crystal, case, method, remark, result
amorphous In-Ga oxide (In:Ga = 3:1), "O atom (neighbours In at 2.10 Å (which has 5 O), In at 2.14 Å (5 O), In at 2.18 Å (5 O); 2.86 Å from the defect) at an O vacancy (charge +2; the missing O was bonded to 4 In; nearest metals In at 2.2 Å, In at 2.4 Å, In at 2.7 Å, In at 2.7 Å and In at 3.3 Å)", HSE06 on r2SCAN geometries, such values missed their lab check; a learned potential made the glass; includes a lasting rearrangement of the glass, ¹⁷O C_Q 5.42 MHz; EFG asymmetry parameter η 0.38
the reaction Ru(chd)(CO)3* → Ru(chd)(CO)2* + CO* on Ru(10-15) precovered with 11.8 H per nm², "1.69 nm² cell, chd: 1,3-cyclohexadiene", rev-vdW-DF2, "this method missed its lab check on clean surfaces' barriers; an adsorbed state may be short-lived; no saddle, as the path falls straight to the products; the top lies below the separated reactants or products", Ea along the proposed path (from the adsorbed reactant) -0.09 eV